We ran DFT (r2SCAN) on Y4HfN5 (space group C2/m) and found that its cell volume per atom is 13.9 Å³ per atom.